First-principles data

We ran HSE06 on r2SCAN geometries on an O atom (bonded to 2 In, 1 Ga and 1 Zn at 1.85 to 2.30 Å) in InGaZnO4 (amorphous, low density, 5.53 g/cm³) (defect-free, melt-quenched sample 8) (remark: such values missed their lab check; a learned potential made the glass) and found that its quadrupole coupling C_Q of ¹⁷O is 3.80 MHz.